Simulation summary

Q: What does GGA-PBEsol give for the band of the rock of CH2 bonded to two C (the lower in wavenumber of 2 such; one mode per cell) at the reacting site after the step O-H* + Ir(MeCp)(chd) → O-Ir(chd)* + MeCpH (chd = 1,3-cyclohexadiene) on α-cristobalite SiO₂(101) surface with 4.9 single silanol groups per nm² (cell covering 1.6 square nanometres) (remark: not checked against measurements; the product may have lower forms; rough, from few k-points)?
A: The sum of the two in-plane components of the infrared intensity per cell is 0.7 km/mol.